Computed values

[transition-state theory on optB88-vdW//r2SCAN+rVV10 (no better than guessing on published processes)] adsorbate-free TiN(100) paired with non-crystalline SiO2 bearing 4.1 OH per square nanometre, initial uptake of RuO4 after the inhibitor butanethiol (100 Pa; a full layer wherever it stays), 10 Pa precursor partial pressure (remark: r2SCAN+rVV10 missed its lab check on sticking probabilities; first steps on ideal surfaces, not a film's selectivity; one patch of a glass that a learned potential made; the limits are for a further step that takes 1 s or no time; the slab has a lower form; this approach missed its lab check on selectivity; uptake on TiN(100) is rough): lower-bound estimate of the decadic logarithm of the uptake-rate ratio of TiN(100) to SiO2 at 150 °C = -2.0, lower-bound estimate of the decadic logarithm of the uptake-rate ratio of TiN(100) to SiO2 at 250 °C = -1.4, lower-bound estimate of the decadic logarithm of the uptake-rate ratio of TiN(100) to SiO2 at 350 °C = -1.1, upper bound of the log10 uptake-rate ratio of TiN(100) to SiO2 at 150 °C = 10.1, upper bound of the log10 uptake-rate ratio of TiN(100) to SiO2 at 250 °C = 10.6, upper bound of the log10 uptake-rate ratio of TiN(100) to SiO2 at 350 °C = 11.0